DFT results

BLYP gives a neutral Ti vacancy (14-fold site) in rhombohedral Ti₇Al₆ in R-3m, #166 (52-atom simulation cell) a density of states within about 0.4 eV of the Fermi level of 0.924 states/eV per atom.
HSE06 gives Zn substituting for Ga in InGeGaTe3 in P3m1 (1 in 4) a density of states within about 0.4 eV of the Fermi level of 0.304 states/eV per atom.
HSE06 gives neutral interstitial C in tetragonal La₄Pt in I4/m, #87 (25-atom simulation cell) a density of states within about 0.4 eV of the Fermi level of 0.962 states/eV per atom.
r2SCAN+SOC gives tetragonal ZrInN₂ in P4/nmm, #129 a density of states within about 0.4 eV of the Fermi level of 0.169 states/eV per atom.
HSE06 predicts that a neutral Y vacancy (next to 3 Al, 1 Ga and 7 Y) in triclinic Y₈GaAl₂ in P-1, #2 (33-atom simulation cell) has a density of states within about 0.4 eV of the Fermi level of 0.769 states/eV per atom.
HSE12s predicts that SrPt3P in C2/m (remark: doubtful: the cell's symmetry or starting geometry may have kept it from a lower structure) has a density of states within about 0.4 eV of the Fermi level of 0.318 states/eV per atom.
PBEsol predicts that a Zn substitutional on Pt in MoPt2-type WPt₂ (site fraction 1/18) has a density of states within about 0.4 eV of the Fermi level of 0.512 states/eV per atom.
revTPSS gives an Os substitutional on Fe in rhombohedral Nb₂V₃Fe in R-3m, #166 (site fraction 1/4) a density of states within about 0.4 eV of the Fermi level of 1.005 states/eV per atom.